DFT results

We ran LAK on r2SCAN geometries on a Zn atom (neighbours O at 1.94, 1.95, 2.01 and 2.09 Å; nearest metal Zn at 2.85 Å; 4.9 Å from the defect) at an O vacancy (charge +1; the missing O was bonded to 1 Ga and 2 Zn; nearest metals Ga at 1.9 Å, Zn at 2.2 Å, Zn at 2.3 Å, Zn at 3.3 Å and Zn at 3.4 Å) in amorphous Ga-Zn oxide (Ga:Zn = 1:2) (remark: a learned potential made the glass; this form is never the stable one in HSE06) and found that its net s spin on the atom (in its PAW sphere) is 0.003 electrons, its net p spin on the atom (in its PAW sphere) is 0.003 electrons and its net d spin on the atom (in its PAW sphere) is 0.002 electrons.
We ran HSE06 on r2SCAN geometries on an In atom (bonded to 5 O and 1 H; to 5 O without the defect; 2.12 Å from the defect) at interstitial H (charge -1; as H on metal; nearest metals In at 1.9 Å, In at 2.1 Å, Ga at 3.1 Å, Zn at 3.3 Å and Zn at 3.5 Å) in low-density amorphous InGaZnO4 (5.24 g/cm³) (remark: such values missed their lab check, which had only other elements; a learned potential made the glass; usually not the lowest form at this charge) and found that its quadrupole coupling C_Q of ¹¹⁵In is -128 MHz.
We ran HISS on a pair made of substitutional P on the Si site and an O-site vacancy in low quartz (silicon(IV) oxide) (total magnetization (μB): 1 for q = 0, 0 for q = -1, metastable minimum for q = -1) (remark: such values missed their lab check) and found that its vertical emission energy if radiative (electron capture at charge 0) is 0.35 eV, its vertical photoionization energy (electron release from charge -1) is 3.41 eV, its vertical emission energy if radiative (hole capture at charge -1) is 5.57 eV and its vertical photoionization energy (hole release from charge 0) is 8.63 eV.
When pristine α-Al2O3(0001) (surface area of 1.37 nm² per cell) is calculated with HSE06-D3(BJ)//r2SCAN+rVV10, the highest occupied level of the slab (relative to vacuum) is -7.37 eV and the lowest unoccupied level of the slab (relative to vacuum) is -1.19 eV.
We ran PBE0-D3(BJ)/SMD//B3LYP-D4 on aqueous-phase Si–O bond scission in the SiO2 cluster model Si(OH)2F-OSi(OH)3 by HF in the presence of HCl (associative route in 1 M pre-associated etchant with 3 extra explicit solvent waters) (remark: this method missed its lab check) and found that its Gibbs energy of the reactant complex relative to the separated reactants (25 °C) is 6.2 kJ/mol, its Gibbs energy of the first transition state relative to the separated reactants (Si-F forms and H transfer, 25 °C) is 37.5 kJ/mol, its Gibbs energy of the first intermediate relative to the separated reactants (adduct, 25 °C) is 25.5 kJ/mol, its Gibbs energy of the second intermediate relative to the separated reactants (adduct, 25 °C) is 23.8 kJ/mol, its Gibbs energy of the third transition state relative to the separated reactants (Si-O breaks, 25 °C) is 33.9 kJ/mol and its Gibbs energy of the product complex relative to the separated reactants (25 °C) is 2.4 kJ/mol.
We ran rev-vdW-DF2 on the band of the scissor of NH2 bonded to Si (one mode per cell) at the reacting site after the step N-MoCl4* + NH3 → N-MoCl3(NH2)* + HCl (earlier: MoCl5 binds at N-H and loses Cl as HCl; one surface proton had also moved) on β-Si3N4(0001) with 6.0 NH2 and 6.0 NH per nm² (1.5 nm² cell) (remark: not checked against measurements; the product may have lower forms) and found that its infrared intensity (per cell, field normal to the surface) is 20 km/mol.
We ran r2SCAN+rVV10 on one N2 molecule in hydrogenated amorphous silicon carbonitride (SiCN:H) with 39% H (modelled as Si36N22C28H54) (at one cell's bottleneck, centred 1.94 Å from the nearest atom of the undisturbed glass, closest contact N to H 2.20 Å, at the transition state) (remark: the glass is a bond-switching model; a lower path may be missing) and found that its Bader charge of the molecule is -0.04 e, its bond length in the molecule is 1.112 Å, its largest displacement of an atom of the glass is 0.81 Å and its strain energy of the glass is 0.30 eV.
When an oxygen divacancy in A-type lanthanum(III) oxide (charge +1, spin 1/2, on the O site with 6 La at a mean 2.73 Å and the O site with 4 La at a mean 2.39 Å, about Cs symmetry, nucleus: La with 6 O at 2.33 to 2.76 Å, 3.75 Å from the atom with the most spin) is calculated with HSE06 hybrid DFT (remark: hardly checked against measurements for such a metal; the orbital term is left out, and may be large; the isotropic part lacks core polarization), the isotropic ¹³⁹La hyperfine coupling a is -102 MHz and the axial ¹³⁹La hyperfine coupling b (A∥ = a + 2b) is -9.81 MHz.
We ran transition-state theory on RPBE//r2SCAN+rVV10 on the reaction PH2* → PH* + H* (decomposition of an adsorbed fragment; the group's H moves to a surface As atom that is three or more bonds from its site, and its P atom bonds to a surface Ga atom that is two bonds from its site) at a threefold atom at the trench's edge and the dimer atom that it bears (Ga-PH2 and As-H) on otherwise clean GaAs(001)-β2(2×4) (2.55 nm² cell) (remark: r2SCAN+rVV10 missed its lab check on barriers) and found that its log10 of the rate constant of crossing the barrier in s⁻¹ (400 °C) is 4.0, its log10 of the rate constant of crossing the barrier in s⁻¹ (550 °C) is 5.4 and its log10 of the rate constant of crossing the barrier in s⁻¹ (700 °C) is 6.4.
When the aqueous cleavage of the Si-Ge bond of SiH(GeH3)F-GeH3 (a cluster model of SiGe) by HF2⁻ (3 further explicit waters, etchant at 1 mol/L, associative path) is calculated with PBE0-D3(BJ)/SMD//B3LYP-D4 (remark: this method missed its lab check; the change with temperature is unreliable; rough, as its top isn't a saddle; B3LYP-D4 and ωB97M-V disagree, so the saddle may be misplaced; ωB97M-V's barriers for Ge and SiGe are far above those from measured etch rates), the log10 of the Eyring rate per bond in s⁻¹ (80 °C, 1 mol/L of etchant) is 2.1.
When the gas-phase reaction IrCl(CO)3 → IrCl(CO)2 + CO is calculated with a collision-limit estimate on ωB97M-V//PBE0-D3(BJ) with Lindemann falloff (remark: not checked against measurements), the log10 of an upper bound on the rate constant in s⁻¹ (300 °C, in 100 Pa of N2) is 2.7.
We ran scalar-relativistic r2SCAN on the Rb–Ba pair (neutral atoms, isolated) (spin-polarized (unrestricted), lowest state found) and found that its expectation value of S² (3.75 Å apart) is 1.03 and its expectation value of S² (4 Å apart) is 0.77.
We ran rev-vdW-DF2 on atomic N on the Si-terminated tetragonal WSi2(112) surface (1.2 N/nm², most stable site) and found that its vibrational frequency of N in the fixed host (lowest of three modes) is 391 cm⁻¹, its vibrational frequency of N in the fixed host (middle of three modes) is 505 cm⁻¹ and its vibrational frequency of N in the fixed host (highest of three modes) is 745 cm⁻¹.
We ran HSE06 hybrid DFT on substitutional Ti on the Mg site in magnesium monoxide (most stable geometry for each charge state) (remark: not checked against measurements) and found that its relaxation volume (charge 0) is 3.7 Å³.
When the reaction Ir(cod)(Cp)* → Ir(cyclo[CCHCHCHCH])(cod)* + H* on Ir(111) (cod: 1,5-cyclooctadiene) is calculated with rev-vdW-DF2 (remark: the barrier may be too low, as DFT didn't follow the whole path), the C-H distance in the transition state (breaking bond) is 1.34 Å, the magnitude of the transition state's imaginary frequency (rigid slab) is 206 cm-1, the net Bader charge on the adsorbate in the transition state is 0.36 e and the zero-point correction to the forward barrier is -0.04 eV.
We ran harmonic transition-state theory on optB88-vdW//rev-vdW-DF2 on the fragmentation of a C6 chain adsorbed on Ni/Si-terminated NiSi(111) into surface-bound CCCC and C2 (chain-C6: a chain of bare carbon atoms) (remark: the same calculation in rev-vdW-DF2 missed its lab check on barriers; the saddle has no imaginary mode on a rigid slab; the barrier may be too low, as DFT didn't follow the whole path) and found that its log10 of the backward rate constant in s⁻¹ (300 °C, per site at unit coverages) is -0.9.
We ran r2SCAN+rVV10 on the etch step (*Si)(*SiH)2SiCl + HCl(g) → (*Si)(*SiH)SiCl2 + *SiH2 (HCl breaking the Si-Si chain bond) on Si(110):H (1 H per top Si) (simulation cell of 1.25 nm²) and found that its change in the cell's outward dipole (at the transition state, from the surface before the step) is -0.50 e Å, its Hirshfeld charge of the reacting Cl atom (at the transition state) is -0.29 e, its Hirshfeld charge of the reacting H atom (at the transition state) is -0.05 e and its change in the cell's outward dipole (with the products adsorbed, from the surface before the step) is -0.08 e Å.
We ran transition-state theory on rev-vdW-DF2//r2SCAN+rVV10 on the reaction SiHCl3(g) → SiCl3* + H* (dissociative adsorption) at two neighbouring top atoms (bare C and bare C) on otherwise H-covered 4H-SiC(000-1) (0.98 nm² cell) (remark: r2SCAN+rVV10 missed its lab check on barriers; a barrierless path may exist; a spin crossing wasn't calculated; its electronic state is in doubt) and found that its log10 of the rate of crossing the barrier in s⁻¹ (from the gas at 1 Torr, per free site, 1100 °C) is 3.7, its log10 of the rate of crossing the barrier in s⁻¹ (from the gas at 1 Torr, per free site, 1350 °C) is 3.6 and its log10 of the rate of crossing the barrier in s⁻¹ (from the gas at 1 Torr, per free site, 1600 °C) is 3.6.
We ran ωB97M-V/C-PCM//B3LYP-D4 on the aqueous wet-etch step in which water breaks the Si-Br bond of the post-halogen-etch silicon model cluster Si(SiH3)3-Br (associative route in pure H₂O, 3 explicit waters in addition to the reactants) (remark: this method missed its lab check) and found that its Gibbs energy of the reactant complex relative to the separated reactants (25 °C) is 21.8 kJ/mol, its Gibbs energy of the intermediate relative to the separated reactants (adduct, 25 °C) is 7.1 kJ/mol, its Gibbs energy of the second transition state relative to the separated reactants (Si-Br breaks and H transfer, 25 °C) is 13.8 kJ/mol and its Gibbs energy of the product complex relative to the separated reactants (25 °C) is 7.8 kJ/mol.
We ran RPBE on r2SCAN geometries on a recoiling O atom in hafnium dioxide (monoclinic baddeleyite structure, axes a < b < c, β = 99°, bonded to 4 Hf, 192-atom cell at 0 K, kicked along [-1 0.34 0.28], 20° from pointing at a bonded neighbour, on a line that passes 0.7 Å from the Hf atom 2.0 Å ahead, one trajectory after a recoil of 29.7 eV) (remark: not checked against measurements) and found that its energy stored in the relaxed damage is 4.79 eV.
We ran HSE06 hybrid DFT on a Si dangling bond with three Si back-bonds in the near-interface region of Si(001) covered by HfSiO4 (0.6 Å into the Si from interface 1, the upper (001) face of Si against HfSiO4, total charge 0, reaction: Si• + H2O → Si-OH + H) (remark: one path at one site in one model; the released atom ends up bonded, not free; an end point may not be fully relaxed; more than one step, with one saddle converged; the path dips below its start; the reactants have a lower arrangement; not checked against measurements) and found that its forward barrier is 0.73 eV.
We ran PBEsol on HSE06 geometries on substitutional Ti on the Hf site in ordered Hf0.5Zr0.5O2 [Pc] (polar orthorhombic phase, Hf and Zr in alternate (001) planes, charge +1, spin 1/2, about C1 symmetry, nucleus: O with 1 Ti at 1.89 Å, 1 Zr at 2.25 Å and 1 Hf at 2.52 Å, 2.29 Å from the atom with the most spin) (remark: a lower, rearranged state exists) and found that its isotropic ¹⁷O hyperfine coupling a is -25.1 MHz, its axial ¹⁷O hyperfine coupling b (A∥ = a + 2b) is -52.3 MHz, its quadrupole coupling eQVzz/h of ¹⁷O is -4.96 MHz and its net spin on the atom (in its Voronoi cell) is 0.345 electrons.
We ran r2SCAN meta-GGA on a metal with a share of the trapped electrons at an O vacancy (charge 0) in amorphous mixed oxide of indium, gallium and zinc in the atomic proportions 2:3:1 (remark: such values missed their lab check; a learned potential made the glass) and found that its size of the quadrupole coupling C_Q of ⁷¹Ga (mean over 7 sites where that is Ga) is 19.7 MHz, its size of the quadrupole coupling C_Q of ⁷¹Ga (lowest of 7 sites where that is Ga) is 5.4 MHz, its size of the quadrupole coupling C_Q of ⁷¹Ga (highest of 7 sites where that is Ga) is 40.1 MHz and its scatter (1σ) of the size of the quadrupole coupling C_Q of ⁷¹Ga (over 7 sites where that is Ga) is 11.4 MHz.
When an In atom (bonded to 5 O at 2.11 to 2.31 Å) in amorphous In-Ga-Zn oxide (In:Ga:Zn = 3:1:2) (defect-free, quenched sample 5) is calculated with LAK on r2SCAN geometries (remark: such values missed their lab check, which had only other elements; a learned potential made the glass), the quadrupole coupling C_Q of ¹¹⁵In is -153 MHz.
When the aqueous conversion of [Fe(C6H5O7)(H2O)3]⁻ (octahedral, quintet, ligand bound by 1 alcohol OH and 2 carboxyl O, protonated at coordinated alcohol O) to [Fe(C6H5O7)(H2O)4]⁻ (octahedral, quintet, ligand bound by 2 carboxyl O, protonated at alcohol O) (balanced by liquid water; ligand, in any protonation state: citrate) is calculated with r2SCAN-D4/SMD//B3LYP-D4 with no outer waters (remark: not checked against measurements), the standard Gibbs energy change at 25 °C is 35.3 kJ/mol.
We ran r2SCAN + Boltzmann transport with electron-phonon scattering on GaMo2C MAX phase [P63/mmc] (remark: this method missed its lab check) and found that its phonon-limited resistivity at 295 K (along a) is 25.1 μΩ cm, its phonon-limited resistivity at 295 K (along c) is 74.3 μΩ cm, its phonon-limited resistivity at 295 K (from the conductivity's mean over directions) is 32.2 μΩ cm and its electron mean free path at 295 K, as ρλ over the phonon-limited resistivity is 2.78 nm.
When an O atom (bonded to 2 In and 2 Zn at 1.99 to 2.19 Å) in amorphous In-Ga-Zn oxide (In:Ga:Zn = 5:1:6) (defect-free, quenched sample 4) is calculated with HSE06 on r2SCAN geometries (remark: such values missed their lab check; a learned potential made the glass), the quadrupole coupling C_Q of ¹⁷O is 3.08 MHz.
When the I3 (T2) stacking fault on (0001) in zinc(II) sulfide [P63mc] (spacing between periodic images d = 50 Å) is calculated with HSE06 on r2SCAN geometries, the calculated band gap without the fault is 3.443 eV.
We ran HSE06 on r2SCAN geometries on an O atom (neighbours In at 2.04 Å (which has 6 O), In at 2.05 Å (5 O), In at 2.09 Å (5 O); 2.89 Å from the defect) at an O vacancy holding one H (charge +1; as H on metal; the missing O was bonded to 4 In; nearest metals In at 1.8 Å, In at 2.6 Å, In at 2.6 Å, In at 3.6 Å and In at 3.6 Å) in amorphous In2O3 (remark: such values missed their lab check; a learned potential made the glass; includes a lasting rearrangement of the glass) and found that its quadrupole coupling C_Q of ¹⁷O is 4.95 MHz and its field-gradient asymmetry η is 0.28.
We ran r2SCAN meta-GGA on an O atom (bonded to 1 In and 2 Ga; 3.30 Å from the defect) at an O vacancy (charge +2; the missing O was bonded to 4 In; nearest metals In at 2.1 Å, In at 2.2 Å, In at 2.5 Å, In at 2.7 Å and Ga at 3.7 Å) in amorphous In-Ga oxide (In:Ga = 1:1) (remark: such values missed their lab check; a learned potential made the glass) and found that its quadrupole coupling C_Q of ¹⁷O is 6.33 MHz and its field-gradient asymmetry η is 0.33.
We ran r2SCAN meta-GGA on Ti segregant at the Al-terminated Rh(111)/α-Al2O3(0001) coincidence interface (Γ = 1/0.75 atoms/nm², 3:1 interface supercell, twisted by 30°, Al2O3 lattice strained -2.2% and -2.2%) (remark: this method missed its lab check; an idealized interface, with no sites tried inside the Al2O3; the cell's two interfaces act on each other across the thin layer; the host has moments that may be an artifact) and found that its Rice-Wang change in the work of separation per solute atom (negative if embrittling) (solute on the Rh fracture surface) is -0.06 eV and its change in the work of separation per area (solute on the Rh fracture surface) is -0.01 J/m².
When hydrolytic Si–O cleavage facilitated by aqueous H2PO4⁻ in a Si(OH)3-OSiH3 cluster representing SiO2 (3 additional explicit water molecules, 1 M etchant, associative mechanism) is calculated with PBE0-D3(BJ)/SMD//B3LYP-D4 (remark: this method missed its lab check), the Gibbs energy barrier at 25 °C (largest rise from the reactants or any minimum reached first) is 54.5 kJ/mol and the log10 of the Eyring rate per bond in s⁻¹ (25 °C, 1 mol/L of etchant) is 3.2.